TaNb3N in P2/m, no. 10 by r²SCAN => ratio of absorption cross-section to particle volume for a small sphere suspended in water at wavelengths of 400 to 700 nm 12 μm²/μm³, ratio of absorption cross-section to particle volume for a small sphere suspended in water at wavelengths of 700 to 1350 nm 3.9 μm²/μm³
LaMgPd2Ga2 in P-3m1, no. 164 by r²SCAN => ratio of absorption cross-section to particle volume for a small sphere suspended in water at wavelengths of 400 to 700 nm 27 μm²/μm³, ratio of absorption cross-section to particle volume for a small sphere suspended in water at wavelengths of 700 to 1350 nm 5.6 μm²/μm³